Computed values

| Crystal | Space group | System | Functional | Remark | Result |
|---|---|---|---|---|---|
| amorphous In-Ga-Zn oxide (In:Ga:Zn = 3:2:1) | - | O atom (of a hydroxyl; neighbours Ga at 2.04 Å (which has 5 O), In at 2.19 Å (6 O), In at 2.27 Å (4 O); H at 0.983 Å; 0.98 Å from the defect) at interstitial H (charge -1; as a hydroxyl; nearest metals Ga at 2.5 Å, Ga at 2.6 Å, Ga at 2.6 Å, In at 2.8 Å and In at 2.8 Å) | LAK on r2SCAN geometries | such values missed their lab check; a learned potential made the glass; it may ionize in a larger cell; metals trap two of the electrons, and in HSE06 such forms are almost never as stable as charge +1; includes a lasting rearrangement of the glass | oxygen-17 quadrupolar coupling C_Q -5.36 MHz; quadrupole asymmetry parameter η 0.37 |
| Ge on Ga's site near the interface of Si3N4 on the polar faces of GaN | - | 3.2 Å into the GaN from interface 1, the Ga face, (0001), of GaN against Si3N4 | r2SCAN meta-GGA | one site in one model; one charge is only metastable; the same calculation in HSE06 missed its lab check | +1/0 CTL relative to the GaN VBM 2.92 eV; +1/-1 CTL relative to the GaN VBM 2.76 eV; 0/-1 CTL relative to the GaN VBM 2.60 eV |
| otherwise clean GaAs(110) | - | reaction AsH2C(CH3)3(g) + Cl* → AsHC(CH3)3* + HCl(g) (exchange with a surface group; the molecule's H atom bonds to the surface group's Cl atom, and the rest of the molecule stays on the surface) at a surface Ga atom, a neighbouring As bears H, 1.35 nm² cell | RPBE//r2SCAN+rVV10 | not checked against measurements | adsorption energy before reaction (negative if bound) -0.11 eV; overall reaction energy, from separated reactants to separated products 1.10 eV |
| β-Si3N4 | P63/m | interstitial Fe, neutral, 2 unpaired electrons, 1e20 defects/cm³, averaged over directions | PBEsol (partly with r2SCAN force constants) + T-matrix and Boltzmann transport | the same calculation in r2SCAN missed its lab check; leaves out scattering by the defect's spin or reorientation; may not be converged in the phonon mesh; this method makes the pure crystal's conductivity far too high; a defect's relative effect may be much too large; rough, as an atom is too loosely held to be harmonic | relative lowering of the 300 K lattice thermal conductivity 41 % |
| HfO$_{2}$ (polar orthorhombic Pca2₁) doped with Tb on 12.5% of the cation sublattice and charge-balanced by vacancies on 3.12% of O sites | - | all stresses relaxed to zero, one SQS model Hf$_{28}$Tb$_{4}$O$_{62}$, homogeneous (not domain-wall) switching with polar and spacer layers swapped | r2SCAN+rVV10 | this method missed its lab check; real films switch at far lower fields | intrinsic E$_{c}$ from the steepest slope of the path (forward) 9.7 MV/cm; E$_{c}$,int from the path's maximum slope, backward direction 2.9 MV/cm |
| amorphous oxide of In and Ga in the atomic ratio 1:1 | - | Ga atom (neighbours O at 1.81, 1.82 and 1.87 Å; H at 1.67 Å; nearest metal Ga at 3.01 Å; 1.67 Å from the defect) at interstitial H (charge -1; as H on metal; nearest metals Ga at 1.7 Å, In at 1.8 Å, Ga at 2.7 Å, In at 3.1 Å and Ga at 3.3 Å) | LAK on r2SCAN geometries | such values missed their lab check; a learned potential made the glass; usually not the lowest form at this charge; includes a lasting rearrangement of the glass | gallium-71 quadrupolar coupling C_Q 29.6 MHz; quadrupole asymmetry parameter η 0.78 |
| glassy TiO$_{2}$ | - | one N2 molecule, lowest-energy site in one cell, centered 1.77 Å from the nearest atom of the pristine glass, shortest contact N–O 2.40 Å | r2SCAN+rVV10 | not checked against measurements; a learned potential made the glass; bonds of the glass change | incorporation energy relative to the isolated gas species (negative if bound) 0.77 eV; change in zero-point energy on dissolution 0.06 eV |
| 4H-SiC | - | interstitial nitrogen atom, 4H, q = -1, without phonon-carrier scattering, isotropic average | HSE06 (partly with r2SCAN force constants) + T-matrix and Boltzmann transport | the same calculation in r2SCAN missed its lab check on dopants that give free carriers; the defect's scattering is probably a little low; from a small supercell, whose images affect the defect strongly | lattice thermal conductivity at 300 K for a defect concentration of 1 × 10¹⁷ cm⁻³ 468 W/(m·K); phonon thermal conductivity at 300 K and a defect density of 1 × 10¹⁸ cm⁻³ 446 W/(m·K); κ$_{lat}$(300 K) at a defect concentration of 1×10¹⁹ cm⁻³ 353 W/(m·K); κ$_{latt}$(300 K) at a defect concentration of 1×10²⁰ cm⁻³ 180 W/(m·K) |
| CHCHCHC* → CHCHCC* + H*, Al/Cu-terminated η2-CuAl(001), axes b < c < a | - | - | optB88-vdW//rev-vdW-DF2 | the same calculation in rev-vdW-DF2 missed its lab check | forward barrier E$_{a}$,fwd, referenced to the adsorbed reactant 1.79 eV |
| A-type La$_{2}$O$_{3}$ | - | pair made of strontium on the lanthanum site and aluminum on the lanthanum site, charge 0, spin 1/2, about C1 symmetry, nucleus: La with 7 O at 2.36 to 2.78 Å, 2.71 Å from the atom with the most spin | DD-PBE0 on HSE06 geometries | a lower, rearranged state exists | atomic spin population (Voronoi partitioning) -0.005 electrons |
| oxidative attack of aqueous ClO⁻ on the Ge–Si bond of the Ge(SiH$_{3}$)$_{3}$–SiH$_{3}$ cluster model of SiGe | - | 1 M etchant, +3 explicit H2O, multi-step oxidation | LC-ωPBE-D3(BJ)/SMD//B3LYP-D4 | this method missed its lab check; the change with temperature is unreliable; only the oxidant's O transfer was searched, and its Cl transfer may be much faster; ωB97M-V's barriers for Ge and SiGe are far above those from measured etch rates | log10 of the Eyring rate constant per bond (s⁻¹) at 80 °C and 1 M etchant 0.9 |
| uncovered (111) face of rhodium | - | Mo atom (in Cl2MoO; bonded to O and 2 Cl, and to 2 Rh of the surface) of reacted MoOCl4 (split into Cl2MoO (on Rh) and 2 × Cl (on Rh)), surface concentration Γ = 1.01 nm⁻² | r2SCAN ΔSCF on r2SCAN+rVV10 geometries | its lab check passed, but had no case like this; its calibration, in a metal, may not carry over; other products may be lower; less sure for a transition metal in a compound | Mo 3d5/2 BE (vs. E$_{F}$, one-point calibration to experiment) 229.32 eV |
| short-circuited metal-insulator-metal stack (metal: Mo(110), insulator: wurtzite Al$_{0.67}$Sc$_{0.33}$N(0001)) | - | 8 cation planes thick, ordered alloy with zigzag chains of the rarer cation, bcc Mo strained to fit the film, single domain, with Ga in place of all the outermost cations at its top interface, polarized toward the top interface | r2SCAN+rVV10 | not checked against measurements | out-of-plane electric field E$_{film}$ (negative if opposed to the polarization P) 6.3 MV/cm |
| isolated Sb atom adsorbed at the B-type ledge of Zn(0001) (triangular microfacet geometry) | - | - | transition-state theory on RPBE with r2SCAN+rVV10's prefactor | the same calculation in r2SCAN+rVV10 missed its lab check on barriers | per-path rate constant for adatom hopping on the terrace at 25 °C 8.7e+10 s⁻¹ |
| gaseous Hf(OMe)4(PMe3) | - | name: tetramethoxo(trimethylphosphine)hafnium | ωB97X-D3(BJ) | - | ∠(O–Hf–P)_max 171 degrees |
| ZrSiO4 | I41/amd | interstitial H next to interstitial H, charge +1, spin 1/2, about C1 symmetry, nucleus: O with 1 Si at 1.61 Å and 2 Zr at 2.16 to 2.21 Å, 2.16 Å from the atom with the most spin | HSE06 hybrid DFT | this charge is never the stable one; the sign means little, as η is near 1 | ¹⁷O quadrupolar coupling constant C$_{Q}$ -2.78 MHz; η 0.99 |
| ScF3(100) at its sixfold site | - | reaction Sc* + 3 F* + NH3(g) → Sc vacancy + ScF3(NH3)(g) at a top Sc atom (originally bonded to 6 F), 1.62 nm² cell | HSE06-D3(BJ)//r2SCAN+rVV10 | not checked against measurements; includes a rearrangement of the surface; the vacancy's form may be peculiar to r2SCAN+rVV10 | energy change of the overall reaction per etched atom 3.60 eV |
| aqueous [Hf(C2H2O3)(OH)4]²⁻ | - | distorted octahedral, singlet, ligand bound by 1 alcohol O and 1 carboxyl O; ligand, in any protonation state: glycolate | B3LYP-D4/C-PCM with no outer waters | - | r(Hf–O), ligand alcohol 2.085 Å; bond length r(Hf–O) to the ligand's carboxyl group 2.268 Å; d$_{min}$(Hf–OH) 2.071 Å; d$_{max}$(Hf–OH) 2.096 Å |
| tetragonal HfSiO$_{4}$ | I4$_{1}$/amd | antimony on the hafnium site, defect charge 0, total spin 1/2, point symmetry close to D2d | HSE06 hybrid DFT | this charge is never the stable one | combined contribution of all hafnium atoms to the net spin magnetisation 0.00 electrons; combined contribution of all oxygen atoms to the net spin magnetisation 0.61 electrons; combined contribution of all antimony atoms to the net spin magnetisation 0.36 electrons; combined contribution of all silicon atoms to the net spin magnetisation 0.03 electrons |
| monoclinic ZrO2 | P21/c | Ta on Zr's site, net spin 0 μB at charge +1 and 1 μB at charge 0 | r2SCAN meta-GGA | such values missed their lab check | lattice relaxation energy in charge state +1, starting from the relaxed structure of charge state 0 0.67 eV; HR factor, q = +1, starting at the q = 0 geometry 11; effective vibrational quantum ħΩ at charge +1 along the generalized coordinate Q between charge states +1 and 0 50 meV; effective vibrational quantum ħΩ at charge 0 along the generalized coordinate Q between charge states +1 and 0 43 meV |
| amorphous Ga-Zn oxide (Ga:Zn = 1:2) | - | O atom (bonded to 1 Ga and 2 Zn; 2.14 Å from the defect) at an O vacancy with one H 4.0 Å away (charge -1; as H on metal; the missing O was bonded to 1 Ga and 2 Zn; the metals nearest to the vacant site are Zn at 1.4 Å, Zn at 1.7 Å, Ga at 2.1 Å, Ga at 3.1 Å and Zn at 3.2 Å) | LAK on r2SCAN geometries | such values missed their lab check; a learned potential made the glass; metals trap two of the electrons, and in HSE06 such forms are almost never as stable as charge +1 | oxygen-17 quadrupolar coupling C_Q 5.00 MHz |
| Ti5Si3 | P63/mcm | interstitial F, under 1 bar of F2, if no compound forms | PBEsol on rescaled r2SCAN geometries | not checked against measurements; beyond the dilute limit, so only a formal value | log10 of the fluorine solubility (atoms per host atom) at 100 °C 48.1; log10 of the fluorine solubility (atoms per host atom) at 400 °C 24.5; log10 of the fluorine solubility (atoms per host atom) at 800 °C 13.7 |
| B diffusion along the Σ7 (321)[-111] symmetric tilt grain boundary in bcc W | - | - | DFT (PBEsol) | the same calculation in r2SCAN missed its lab check | activation energy for diffusion along [-111] (including any defect formation energy) 0.88 eV; activation energy for diffusion along [1-45] (including any defect formation energy) 4.37 eV; activation energy difference relative to bulk diffusion, along the easiest direction -0.72 eV; ΔQ + E$_{seg}$ for the direction of lowest activation energy, with ΔQ = Q$_{gb}$ − Q$_{bulk}$ -4.21 eV |
| orthorhombic Lu$_{2}$Ni$_{2}$Al | Immm | (101)-oriented single crystal, current in the (101) plane at 90° to [11-1], completely diffuse boundary scattering at the surfaces | r2SCAN + a Boltzmann size-effect model | not checked against measurements; its bulk resistivity comes from a calculation that missed its lab check | 295 K resistivity of a square nanowire, 5 nm × 5 nm cross-section 96.3 uOhm cm; 295 K resistivity of a square nanowire, 10 nm × 10 nm cross-section 66.9 uOhm cm; 295 K resistivity of a square nanowire, 20 nm × 20 nm cross-section 52.0 uOhm cm |